1. CaMg6Y (P4/mmm), Li substituting for Mg (site 1 of 2), 1 in 24: DFT-r2SCAN DOS near E_F (about ±0.4 eV) 0.683 states/eV per atom